Calculated properties

* Sc8C3N (R-3m): DFT (r2SCAN) plasma frequency 2.27 eV, rms Fermi velocity 2.95 ×10⁵ m/s, resistivity times mean free path 28.5 ×10⁻¹⁶ Ω m², lowest plasma frequency 1.14 eV, highest plasma frequency 2.66 eV, resistivity times mean free path along best axis 20.8 ×10⁻¹⁶ Ω m²
* RhGaSn3 (C2/m, no. 12): DFT (r2SCAN) plasma frequency 4.54 eV, rms Fermi velocity 7.08 ×10⁵ m/s, resistivity times mean free path 17.7 ×10⁻¹⁶ Ω m², lowest plasma frequency 4.13 eV, highest plasma frequency 5.12 eV, resistivity times mean free path along best axis 14.5 ×10⁻¹⁶ Ω m²
* TiTa14Nb (Cmmm): DFT (r2SCAN) plasma frequency 6.33 eV, rms Fermi velocity 4.73 ×10⁵ m/s, resistivity times mean free path 6.26 ×10⁻¹⁶ Ω m², lowest plasma frequency 5.77 eV, highest plasma frequency 7.22 eV, resistivity times mean free path along best axis 4.79 ×10⁻¹⁶ Ω m²
* Ba3Pd4Cu4 (I-43m, no. 217): DFT (r2SCAN) plasma frequency 1.36 eV, rms Fermi velocity 3.48 ×10⁵ m/s, resistivity times mean free path 104 ×10⁻¹⁶ Ω m²